Simulation summary

| formula | space group | case | functional | remark | substitution energy [eV] |
|---|---|---|---|---|---|
| Al₅Ga₃P₈ | Amm2 | Si_Ga defect (site 2 of 2), 1 in every 6 substituted | r2SCAN+D3(BJ)-ATM+SOC | doubtful | 1.52 |